DFT results

| Formula | Symmetry | Case | Theory | γ_surf [J m-2] |
|---|---|---|---|---|
| La3CSb | Cmmm, #65 | (0 4 1) surface plane | r²SCAN | 0.69 |
| ThGe | I41md | (103) surface | r²SCAN | 0.89 |
| Sr2CuPaO6 | P2_1/c, #14 | (1 0 -1) surface plane | r²SCAN | 1.13 |
| TiIr4Zn3 | Im-3m, #229 | (3 1 0) surface plane | r²SCAN | 2.46 |
| MgGeAs2 | I-42d | (001) surface | r²SCAN | 0.81 |
| chalcopyrite cadmium silicon arsenide | I-42d, #122 | (1 1 0) surface plane | r²SCAN | 0.62 |
| SrAs | Immm, #71 | (0 1 1) surface plane | r²SCAN | 0.41 |
| KTi3Sn2Sb3 | P6/mmm, #191 | (0001) surface plane | r2SCAN+rVV10 | 0.23 |